DFT results

Task: estimate the DFT-PBEsol result for the (11-20) face of hexagonal NbMoN2 in P-6m2 (slab thickness = 5.9 Å).
Answer: specific surface energy 2.04 J m⁻²

Task: estimate the DFT-r2SCAN result for Al at a substitutional site (Al(Si)) in silicon-I (1 in every 54 substituted) (remark: doubtful).
Answer: net spin magnetization integrated over the cell 0.250 μB and maximum atom-resolved spin moment 0.012 μB

Q: What does DFT-PBE give for MgHfZrO5 in Amm2 (remark: doubtful: it includes the strain energy of another functional's geometry)?
A: The heat of formation is -3.26 eV atom⁻¹.

Task: estimate the DFT-PBE result for cubic SrMgAlTaO6 in F-43m.
Answer: ⟨ε∞⟩ 4.435

Task: estimate the DFT-PBEsol result for the (001) surface of IrCoGe2 in P21 (4.8 Å film).
Answer: workfunction 4.76 eV

Q: What does DFT-r2SCAN give for triclinic NaLi3PbO4 in P-1?
A: The ⟨ε∞⟩ is 3.774 and the isotropically averaged refractive index n(λ → ∞) is 1.943.

Task: estimate the DFT-PBE result for the (10-10) surface of InAlS3 in R-3 (7.3 Å film).
Answer: electron affinity χ 4.90 eV

Q: What does DFT-PBE give for the (10-10) face of trigonal CrGeTe2 in P-3m1 (slab thickness = 7.2 Å)?
A: The workfunction is 4.31 eV.

Task: estimate the HSE06@PBE result for the (100) face of tetragonal BiYO2Te in I4mm (slab thickness = 7.8 Å).
Answer: ionization potential 4.30 eV

Q: What does DFT-r2SCAN give for the (010) face of monoclinic ordered Sc0.5Al0.5N in Cm (slab thickness = 15.2 Å)?
A: The specific surface energy is 1.80 J m⁻².

Q: What does DFT (LDA) give for a 2D form of monoclinic ordered Sn0.75Si0.25S2 in C2/m (2 monolayers)?
A: The electron affinity χ is 5.69 eV.

Q: What does revPBE+D3(BJ) give for KSn4P3O12 in R3c (remark: doubtful: it includes the strain energy of another functional's geometry)?
A: The heat of formation is -1.83 eV atom⁻¹.